DFT results

| compound | space group | theory | result |
|---|---|---|---|
| RhMgNa<sub>2</sub>O<sub>4</sub> | P2/m | r²SCAN | μ_Rh 0.50 Bohr magnetons |
| Ru<sub>4</sub>ScY | F-43m | r²SCAN | μ_Y -0.04 Bohr magnetons; μ_Sc -0.08 Bohr magnetons; μ_Ru 0.20 Bohr magnetons |
| BiCu3Mn4O12 | Im-3 | r2SCAN+U | μ_Cu -0.67 Bohr magnetons; μ_Mn 2.90 Bohr magnetons; μ_O -0.10 Bohr magnetons |
| TaMgSr<sub>2</sub>O<sub>6</sub> | Fm-3m | r²SCAN | μ_O 0.17 Bohr magnetons |